{"formula": "SrPuN2", "sg": "R-3m", "xc": "DFT (r2SCAN)", "electron band mass [m0]": 0.79}